Simulation summary

crystal & space group & case & functional & remark & result \\
\hline
Rb2LiVBr6 & P-3m1 & neutral native lithium interstitial, cell size N_atoms = 30 & HISS & - & net spin magnetic moment per cell 7 μB; highest spin moment of any atom 2.336 μB \\
Cr3Au5 & Cmmm & - & r2SCAN & not the ground state & ΔEf 0.0 eV atom⁻¹ \\
Hf2InN & R-3m & As substituting for N, 1 in 7 & LDA & doubtful: it includes the strain energy of another functional's geometry & energy of substitution 4.8 eV \\
Ca2Mg3Y & P4/mmm & (110) surface plane, 10.8 Å slab & HISS & - & density of states within about 0.2 eV of the Fermi energy 0.651 states/eV per atom \\
MgCuAs & P3m1 & (11-20) surface plane, 8.2 Å slab & r2SCAN & - & IP 4.1 eV \\
beta-strontium carbodiimide & R-3m & (11-20) surface plane, 5.9 Å slab & N12-SX & - & electron affinity 1.3 eV \\
KLi2AsBr6 & R-3 & (11-20) surface plane, 10.0 Å slab & PBEsol & - & electron affinity 4.1 eV \\
LaYAuZn & F-43m & copper at the gold position, 1/8 substitution & HSE06 & - & density of states within about 0.4 eV of the Fermi energy 0.657 states/eV per atom \\
dichlorodioxomolybdenum(VI) (MoO2Cl2) & Pmc21 & nanosheet, 2-layer-thick film & LAK & - & electron affinity 5.9 eV \\
Zr3SiO8 & I-42m & - & HSE06 & - & unit-cell parameter a 4.952 angstrom; lattice constant c 10.42 angstrom \\
Al2Si2O7 & P21/c & (010) surface plane, 4.7 Å slab & PBEsol & - & electron affinity 3.6 eV \\
WMoSSe3 & P21/m & sheet, 4 layers & TM & doubtful & CBM effective mass 1.16 m0 \\